| crystal | case | theory | bond length from Cr to the ligand's phosphoryl O [Å] | shortest bond distance between chromium and an aqua ligand [Å] | d_max(Cr–OH2) [Å] |
|---|---|---|---|---|---|
| [Cr(C2H4O7P2)(H2O)4]⁻(aq) | octahedral, quartet, ligand bound by 2 phosphoryl O, protonated at alcohol O; ligand, in any protonation state: 1-hydroxyethane-1,1-diphosphonate | B3LYP-D4/C-PCM with no outer waters | 1.916 | 2.019 | 2.075 |